Computed values

initially bare Si0.5Ge0.5(100)-p(2×2) with buckled dimers after adsorption of 6.5 HF per nm², simulation cell with a 1.23 nm² cross-section parallel to the surface; r2SCAN+rVV10 (remark: a rebuilt layer, which a real surface needn't reach; from a provisional projection; one random arrangement of the alloy); ⟨ICOHP⟩ of H–Si bonds, added H bound to 1 Si: -6.13 eV; average H–Si ICOBI of added H atoms coordinated to 1 Si: 0.94